At the DFT-HSE06 level, Hg at a substitutional site in Ge (at the measured lattice, charge 0, spin 1, about C3v symmetry, nucleus: Ge with 4 Ge at 2.45 Å, 6.19 Å from the atom with the most spin, mean of 6 alike) (remark: the ground state is unsure; probably depends on the cell's size; sensitive to the k-mesh; the isotropic part lacks core polarization) shows an isotropic ⁷³Ge hyperfine constant of -1.82 MHz and a ⁷³Ge axial hyperfine parameter b (defined by A∥ = a + 2b) of -1.12 MHz. At the DFT-HSE06 level, a Sc dopant on a Ge site in argutite (GeO₂) (charge 0, spin 1/2, about Cs symmetry, nucleus: Ge with 6 O at 1.81 to 1.95 Å, 1.95 Å from the atom with the most spin) (remark: the isotropic part lacks core polarization) shows an isotropic ⁷³Ge hyperfine constant of 7.01 MHz and a ⁷³Ge axial hyperfine parameter b (defined by A∥ = a + 2b) of 0.23 MHz.